Calculated properties

GaN (P63mc) with Sn on 6.25% of the N sites (2.7×10²¹ cm⁻³), periodic array of neutral dopants, at the undoped r2SCAN lattice, no spin-orbit coupling
functional: LAK on r²SCAN geometries
remark: not checked against measurements
calculated mean energy of the majority-spin Sn p level in the gap relative to the VBM: 1.22 eV
calculated bottom of the majority-spin tin p level in the gap above the valence band edge: 0.62 eV
calculated upper edge of the majority-spin Sn p in-gap level relative to the VBM: 1.66 eV
filling fraction of the majority-spin Sn p impurity level within the gap: 100 %
share on Sn of the majority-spin Sn p level in the gap: 36 %